Within r2SCAN shifted to the HSE06 gap, In1 Mn2 Na3 S6 (space group P-1) is found to have a long-wavelength refractive index of 2.59, an ion-clamped dielectric constant of 6.69, a refractive index at a wavelength of 589 nm of 2.79, a long-wavelength birefringence of 0.573, an optical birefringence at 589 nm of 1.023 and a direct optical absorption onset E_onset at 1 μm⁻¹ of 1.75 eV.
Sr6PtAu5 (space group Cmmm) was studied in r2SCAN, where its DOS at the Fermi level (SOC included) equals 0.61 per eV per atom.
MnGa2I2Cl6 (space group C2/m) was studied in r2SCAN+U+rVV10, where its density-of-states mass of conduction electrons equals 0.42 m_0, its conduction band effective density of states Nc at 300 K equals 6.7e+18 per cm³, its E(next same-spin CB) − E(lowest CB) equals 0.57 eV, its separation between Ec↑ and Ec↓ equals 0.17 eV, its hole effective mass mp* equals 7.2 m_0 and its effective hole mass for density of states calculations equals 8.3 m_0.
Within r2SCAN, C1 Ir2 La6 (space group P21/c) is found to have a volume per atom of 28.3 Å3/atom.